Calculated properties

[vdW-DF3-opt1] Ga2TeS in P3m1, P3m1 order with 17% unlike pairs (remark: doubtful: it includes the strain energy of another functional's geometry): ΔE relative to the P3̄m1 ordered structure (0% unlike pairs) = 0.491 meV atom⁻¹